DFT results

With GGA-PBEsol, we obtain for orthorhombic Ga<sub>3</sub>BP<sub>3</sub>Bi [Amm2] a θ<sub>D</sub> from elastic constants of 375.1 K.
With r2SCAN meta-GGA, we obtain for PtCu2Al [P4/mmm] a θ<sub>D</sub> from elastic constants of 340.9 K.
Calculations on rhombohedral SrNiZnGa [R3m] with GGA-PBEsol yield a θ<sub>D</sub> from elastic constants of 257.2 K.
With GGA-PBEsol, we obtain for orthorhombic FrCuS [Cmcm] a θ<sub>D</sub> from elastic constants of 114.0 K.
Calculations on SnSiO4 [P2/c] with GGA-PBEsol yield a θ<sub>D</sub> from elastic constants of 704.7 K.
With GGA-PBEsol, we obtain for hexagonal CuCNSe [P6<sub>3</sub>mc] a θ<sub>D</sub> from elastic constants of 252.6 K.
With GGA-PBEsol, we obtain for monoclinic CsK<sub>3</sub>Au<sub>2</sub>Bi<sub>2</sub> [Pm] a θ<sub>D</sub> from elastic constants of 103.5 K.
With DFT-LDA, we obtain for monoclinic Ba<sub>2</sub>SrPbSe<sub>4</sub> [P2/m] a θ<sub>D</sub> from elastic constants of 223.8 K.
Calculations on orthorhombic Ga<sub>4</sub>AlSb<sub>3</sub>As<sub>2</sub> [Imm2] with MACE-MPA-0 (machine-learned potential) yield a θ<sub>D</sub> from elastic constants of 254.1 K.
With GGA-PBEsol, we obtain for monoclinic Ca<sub>4</sub>PNBr<sub>2</sub> [P2/m] a θ<sub>D</sub> from elastic constants of 348.5 K.
With PET-OMAD-S (machine-learned potential), we obtain for monoclinic BaSr<sub>3</sub>Mg<sub>2</sub>P<sub>4</sub> [Cm] a θ<sub>D</sub> from elastic constants of 299.9 K.
Calculations on Al2B3P5 [Imm2] with GGA-PBEsol yield a θ<sub>D</sub> from elastic constants of 743.2 K.
Calculations on monoclinic Rb<sub>2</sub>NaRhI<sub>2</sub>Br<sub>4</sub> [C2/m] with GGA-PBEsol yield a θ<sub>D</sub> from elastic constants of 108.9 K.
Calculations on orthorhombic Ag<sub>2</sub>SiSe<sub>3</sub> [Imm2] with GGA-PBEsol yield a θ<sub>D</sub> from elastic constants of 180.3 K.
With GGA-PBEsol, we obtain for rhombohedral NaSrCaInBr<sub>6</sub> [R3] a θ<sub>D</sub> from elastic constants of 131.7 K.
Calculations on orthorhombic Al<sub>3</sub>P<sub>2</sub>As [Pmm2] with GFN1-xTB (tight binding) yield a θ<sub>D</sub> from elastic constants of 422.1 K.
Calculations on tetragonal ordered ZnS<sub>0.75</sub>Te<sub>0.25</sub> [I-42m] with GGA-PBEsol yield a θ<sub>D</sub> from elastic constants of 307.9 K.
Calculations on orthorhombic Ga<sub>3</sub>AlP<sub>2</sub>As<sub>2</sub> [Cmm2] with PET-OMAD-S (machine-learned potential) yield a θ<sub>D</sub> from elastic constants of 362.0 K.
With GGA-PBEsol, we obtain for tetragonal Sr<sub>2</sub>BaAl [P4mm] a θ<sub>D</sub> from elastic constants of 171.6 K.
With GGA-PBEsol, we obtain for orthorhombic LaHf<sub>2</sub>CoIr [Cmcm] a θ<sub>D</sub> from elastic constants of 207.3 K.
Calculations on orthorhombic Hf<sub>3</sub>Ga<sub>5</sub> [Pmmm] with GGA-PBEsol yield a θ<sub>D</sub> from elastic constants of 319.7 K.
Calculations on W<sub>2</sub>NbTiN<sub>4</sub> [Amm2] with GGA-PBEsol yield a θ<sub>D</sub> from elastic constants of 693.2 K.
With GGA-PBEsol, we obtain for orthorhombic NbTi<sub>3</sub>Si<sub>4</sub> [Pmm2] a θ<sub>D</sub> from elastic constants of 573.4 K.
Calculations on Zn5SeTe4 [I-4] with GGA-PBEsol yield a θ<sub>D</sub> from elastic constants of 232.8 K.
Calculations on GaAl2N2P [I-4m2] with GGA-PBEsol yield a θ<sub>D</sub> from elastic constants of 592.6 K.
Calculations on orthorhombic LaNi<sub>4</sub>Sn [Cmmm] with GGA-PBEsol yield a θ<sub>D</sub> from elastic constants of 337.0 K.
With GGA-PBEsol, we obtain for tetragonal MoPt<sub>2</sub>Cu [P4/mmm] a θ<sub>D</sub> from elastic constants of 378.2 K.
Calculations on rhombohedral CaNi<sub>2</sub>Ga [R-3m] with GGA-PBEsol yield a θ<sub>D</sub> from elastic constants of 319.4 K.
Calculations on orthorhombic Ti<sub>3</sub>Mo<sub>5</sub> [Cmmm] with GGA-PBEsol yield a θ<sub>D</sub> from elastic constants of 301.1 K.
With GGA-PBEsol, we obtain for tetragonal Mg<sub>2</sub>SnSiN<sub>4</sub> [I-42m] a θ<sub>D</sub> from elastic constants of 616.8 K.
With GGA-PBEsol, we obtain for hexagonal HfPtSi [P-62m] a θ<sub>D</sub> from elastic constants of 338.1 K.
With GGA-PBEsol, we obtain for trigonal Mg<sub>3</sub>SSe<sub>2</sub> [P3m1] a θ<sub>D</sub> from elastic constants of 262.8 K.